| Formula | Case | Method | Remark | Result |
|---|---|---|---|---|
| a-Ti36Al24O40 | melt-quenched, atoms at rest | r²SCAN + Kubo-Greenwood on PBEsol geometries | this method missed its lab check on glasses; the true value may be far higher, owing to localization; its elements have begun to separate, so it may depend on the cell's size; not fully relaxed; a learned potential made the glass | ρ0 417 micro-ohm cm |
| sublimation 1/2 Ir2(cod)2Cl2(s) → IrC8ClH12(g) | molecular crystal, space group Pbca, 8 formula units per primitive cell | r²SCAN-D4//rev-vdW-DF2 | the same calculation in rev-vdW-DF2 missed its lab check on differences between like compounds | static sublimation energy without vibrational contributions 192.6 kJ/mol; enthalpy of sublimation at 298 K, estimated as the static sublimation energy minus 2RT 187.6 kJ/mol |